CCSD(T)//ωB97X-D3(BJ) gives the gas-phase dissociative electron attachment e⁻ + InMe2(OMe) → InMe2⁻ + OCH3 (remark: not checked against measurements) a 0 K thermochemical threshold energy of 2.16 eV.